Be2Nb3 (space group P4/mbm); r2SCAN meta-GGA; ΔH_f -0.2 eV/atom
LaFe2Ge2 (space group I4/mmm); r2SCAN+rVV10; ΔH_f -0.5 eV/atom
AlInO3 (space group R3c); r2SCAN meta-GGA; ΔH_f -2.5 eV/atom
HfB (space group Cmcm); r2SCAN+rVV10; ΔH_f -0.8 eV/atom; vs lab value: HfB (phase not stated): formation enthalpy -47 kcal/mol (298 K)
Cs2HgF4 (space group I4/mmm); r2SCAN meta-GGA; ΔH_f -2.4 eV/atom
CdCs2Se4Ti (space group Fddd); r2SCAN meta-GGA; ΔH_f -1.3 eV/atom
AgInLiMg (space group F-43m); r2SCAN meta-GGA; ΔH_f -0.3 eV/atom
CdO6Pt3 (space group Cmmm); HSE06 hybrid DFT; ΔH_f -0.7 eV/atom